ZrSrTeO6 (P312) | DFT (r2SCAN) | electron polaron level below the CBM 1.92 eV | self-trapping energy of the electron polaron 0.47 eV | energy level below the CBM of an electron self-trapped on Zr 0.00 eV
MoZnO4 (P2/c) | DFT (r2SCAN) | electron polaron level below the CBM 0.58 eV | self-trapping energy of the electron polaron 0.04 eV | energy gain from electron self-localization on a metal or metalloid atom 0.04 eV
Tl2WO4 (C2) | DFT (r2SCAN) | electron polaron level below the CBM 1.42 eV | self-trapping energy of the electron polaron 0.55 eV
V3LiO8 (P21/m) | DFT (r2SCAN) | electron polaron level below the CBM 0.68 eV | self-trapping energy of the electron polaron 0.21 eV
orthorhombic Ti2La2O7 (Cmc21) | DFT (r2SCAN) | electron polaron level below the CBM 0.84 eV | self-trapping energy of the electron polaron 0.29 eV | energy level below the CBM of an electron self-trapped on Ti 0.84 eV
TaBO4 (I41/amd) | DFT (r2SCAN) | electron polaron level below the CBM 0.88 eV | self-trapping energy of the electron polaron 0.31 eV | energy gain from electron self-localization on a metal or metalloid atom 0.31 eV
WBiSbO6 (C2) | DFT (r2SCAN) | electron polaron level below the CBM 0.91 eV | self-trapping energy of the electron polaron 0.18 eV
BiB3O6 (C2) | r2SCAN+rVV10 | electron polaron level below the CBM 1.71 eV | self-trapping energy of the electron polaron 0.50 eV | energy gain from electron self-localization on a metal or metalloid atom 0.50 eV
TiZr4Pb5O15 (Cm) | DFT (r2SCAN) | electron polaron level below the CBM 1.83 eV | self-trapping energy of the electron polaron 0.77 eV | energy gain from electron self-localization on a metal or metalloid atom 0.77 eV
TiBi2O5 (Cmc21) | DFT (r2SCAN) | electron polaron level below the CBM 0.89 eV | self-trapping energy of the electron polaron 0.14 eV | energy gain from electron self-localization on a metal or metalloid atom 0.14 eV
Ta4SrO11 (P6322) | DFT (r2SCAN) | electron polaron level below the CBM 0.85 eV | self-trapping energy of the electron polaron 0.25 eV
Ti2Ca3O7 (Cmc21) | DFT (r2SCAN) | electron polaron level below the CBM 0.73 eV | self-trapping energy of the electron polaron 0.05 eV | energy gain from electron self-localization on a metal or metalloid atom 0.05 eV